Calculated properties

Ba6ThO8 [Fm-3m] was studied in Boltzmann equation in the hybrid HSE06, where its average phonon broadening relative to mode frequency at 600 K from the BTE with the HSE06 hybrid functional equals 21.33 %.

SrCeO3 [R3c] (temperature: 600) was studied in Boltzmann equation in the hybrid HSE06, where its average phonon broadening relative to mode frequency at 600 K from the BTE with the HSE06 hybrid functional equals 8.12 %.

LaFe3(BO3)4 [R32] (temperature: 600) was studied in Boltzmann equation in the hybrid HSE06, where its average phonon broadening relative to mode frequency at 600 K from the BTE with the HSE06 hybrid functional equals 4.52 % and its proportion of lattice thermal conductivity due to interband phonon tunnelling at 600 K (Boltzmann transport, HSE06) equals 36.85 %.

orthorhombic vanadium(III) phosphate [Cmcm] (temperature: 600) was studied in Boltzmann equation in the hybrid HSE06, where its average phonon broadening relative to mode frequency at 600 K from the BTE with the HSE06 hybrid functional equals 2.06 % and its proportion of lattice thermal conductivity due to interband phonon tunnelling at 600 K (Boltzmann transport, HSE06) equals 4.49 %.